First-principles data

Crystal & Space group & Case & Method & Remark & ΔE$_{sub}$ [eV] \\
\hline
Pd$_{5}$CdP & P4/mmm, #123 & Se substituting for P, 1 in 4 & DFT (LDA) & doubtful: it includes the strain energy of another functional's geometry & 1.3 \\
Cu3Au-type NbIr$_{3}$ & - & Mo substituting for Ir, 1 in 24 & OFR2 & doubtful: it includes the strain energy of another functional's geometry & 1.0 \\
stannite-type Cu$_{2}$CdSnS$_{4}$ & - & Pd substituting for Sn, 1 in 4 & PET-MAD-S 1.6 (machine-learned potential) & - & 1.7 \\
AgZn7Ga4 & P-3m1 & Mg substituting for Ag, 1 in 4 & r2SCAN+SOC & - & -0.2 \\
TiVFeCo & F$\bar{4}$3m, #216 & Nb substituting for Ti, 1 in 8 & DFT-PBEsol & - & 0.9 \\
SnPt$_{3}$Se$_{8}$ & C2/m, #12 & Sb substituting for Pt (site 1 of 2), 1 in 6 & PET-OMat-S+D3(BJ) (machine-learned potential) & doubtful: it relaxed to a cell whose proportions differ from the given one's by over 8% & 0.8 \\
Sr2Ag4ZnAl3 & P-4m2 & Ge substituting for Al (4-fold site), 1 in 12 & DFT-HSE06 & - & -0.2 \\
Bi$_{2}$Pt$_{2}$O$_{7}$ & Fd$\bar{3}$m, #227 & Al substituting for Pt, 1 in 8 & DFT-HSE06 & doubtful: it includes the strain energy of another functional's geometry & -5.3 \\
15R-ZnS & - & As substituting for S (site 1 of 5), 1 in 15 & PET-MAD-S 1.6 (machine-learned potential) & - & 2.6 \\
UBi$_{2}$O$_{6}$ & P$\bar{3}$m1, #164 & Pb substituting for Bi, 1 in 8 & DFT-HSE06 & doubtful: it includes the strain energy of another functional's geometry & 1.3 \\
Cd2Zn2S3Te & R3m & Cl substituting for Te, 1 in 4 & r2SCAN+D3(BJ)-ATM+SOC & - & -0.9 \\
YAlO$_{3}$ & Pnma, #62 & Pb substituting for Y, 1 in 8 & DFT-PBEsol & - & 7.7 \\
Ta$_{2}$Si & I4/mcm, #140 & Mo substituting for Si, 1 in 8 & PET-OMAD-S (machine-learned potential) & - & 2.8 \\
ZrTiTa2Si8 & C2 & V substituting for Ta, 1 in 6 & DFT-PBEsol & - & 0.1 \\
Rh$_{4}$GaAl$_{3}$ & P4/mmm, #123 & Au substituting for Rh, 1 in 16 & DFT-PBEsol & - & 2.2 \\
A15 Ta3Au & Pm-3n & Mo substituting for Ta, 1 in 24 & DFT-HSE06 & - & 0.1 \\
Ca3Rh8In & R3m & Pd substituting for Rh (site 2 of 4), 1 in 32 & PET-OMAD-S (machine-learned potential) & - & -0.5 \\
FrY2F7 & Cmmm & O substituting for F (site 2 of 3), 1 in 21 & DFT-PBEsol & - & 4.2 \\
A15 Mo$_{3}$Al & Pm$\bar{3}$n, #223 & Cr substituting for Mo, 1 in 24 & DFT-r2SCAN & - & 0.8 \\
CrIrGa$_{2}$ & Fm$\bar{3}$m, #225 & Al substituting for Ga, 1 in 16 & PET-OMat-S (machine-learned potential) & - & -0.6 \\
Ba$_{3}$NiO$_{4}$ & R$\bar{3}$c, #167 & Na substituting for Ba, 1 in 12 & vdW-DF2 & doubtful: it includes the strain energy of another functional's geometry & 3.0 \\
Li$_{2}$RbSbBr$_{6}$ & R$\bar{3}$ & $\mathrm{Cd_{Sb}}$ center, on 1 of 4 sublattice sites & DFT-r2SCAN & - & 0.0 \\
InGa$_{3}$N$_{2}$As$_{2}$ & Pm, #6 & Se substituting for As (next to 3 Ga and 1 In), 1 in 8 & BEEF-vdW & doubtful: it includes the strain energy of another functional's geometry & -0.7 \\
Ti$_{3}$WZn$_{2}$ & P4/mmm, #123 & Ga substituting for Zn, 1 in 8 & PET-MAD-S 1.6 (machine-learned potential) & - & -0.6 \\